Calculated properties

PBE0-D3(BJ)/SMD//B3LYP-D4 with no outer waters and a literature proton hydration energy run on formation of neutral [Ni(CH2N5)(OH)(H2O)4] and H⁺ from the [Ni(CH2N5)(H2O)5]⁺ cation in water, ligand, in any protonation state: 5-aminotetrazolate (remark: the same calculation in ωB97M-V/SMD missed its lab check; the method's mean absolute error on like measurements is 4.1 log units) finished: acidity constant pK_a at 25 °C = 13.3
RPBE ΔSCF on r2SCAN+rVV10 geometries run on clean Ru(0001) surface, N atom (in C10H24N3W; bonded to C and W, and to Ru of the surface; one of 2 alike) of reacted W(NtBu)2(NMe2)2 (split into C10H24N3W (on Ru) and C2H6N (on Ru)), areal coverage of 0.63 per square nanometer (remark: its lab check passed, but had no case like this; other products may be lower) finished: Fermi-referenced N 1s XPS binding energy calibrated to a single measured peak = 397.05 eV
transition-state theory on HSE06-D3(BJ)//r2SCAN+rVV10 run on OH-terminated amorphous SiO2 (4.1 OH nm⁻²), methoxo(methyl)bis(methylcyclopentadienyl)hafnium adsorbed on a full inhibitor layer of (dimethylamino)trimethylsilane (bound by SiMe3(NMe2) + H* → SiC3H9* + C2H7N; 2.8 per nm²), surface cell area 1.45 nm², p = 10 Pa (remark: not checked against measurements; one patch of a glass that a learned potential made; the slab has a lower form; with estimated vibrations) finished: log10 of the equilibrium site occupancy (fraction of sites) by the intact molecule at 250 °C, neglecting reactions = -8.2
HSE06 hybrid DFT run on ZrO2 (space group #137), Na replacing Zr, Δμ_i = 0 for all elements, relative to the elemental phases (remark: a hybrid suits this metal reservoir poorly; not checked against measurements) finished: formation energy ΔE_f with the Fermi level at the center of the bandgap = 7.14 eV, lowest-formation-energy charge state at midgap = -3 e, E_f(q = -1, E_F = E_VBM) = 12.45 eV, E_f(q = -3, E_F = E_VBM) = 15.75 eV
harmonic transition-state theory on rev-vdW-DF2 run on surface reaction CNH2(ads) → NH2(ads) + C(ads) on Si-terminated PtSi(011) (lattice constants b < a < c) (remark: this method missed its lab check on barriers; the surface itself rearranges; a much lower path may exist) finished: log10 k_fwd (s⁻¹) at 200 °C = -4.8, log10 k_fwd (s⁻¹) at 300 °C = -1.7, log10 k_fwd (s⁻¹) at 400 °C = 0.4, lg(k_rev/s⁻¹) at 300 °C, site-normalised, unit coverages = -1.1
r2SCAN-D4//ωB97X-D3(BJ) run on the gas-phase dissociative ionization e⁻ + BH(NEt2) → BH + NEt2⁺ (rearranged) + 2 e⁻ (remark: not checked against measurements) finished: thermochemical threshold E_th(0 K) = 10.14 eV
HSE06 ΔSCF on r2SCAN geometries run on beta-Si3N4, Sb replacing Si, charge -1, atom: Sb with 4 N at 2.04 to 2.53 Å, part of the defect (remark: such values missed their lab check, which had only other elements) finished: ΔE_B(Sb 3d) relative to Sb_Si (q = +1) = -2.61 eV
RPBE//rev-vdW-DF2 run on the reaction cyclo[C(CH2CH3)(SiCl2)CHCHCHCH]* → cyclo[C(CH2CH3)(SiCl)CHCHCHCH]* + Cl* on Si-terminated CoSi2(111) (remark: not checked against measurements) finished: reaction energy for separately adsorbed reactants and products = -0.13 eV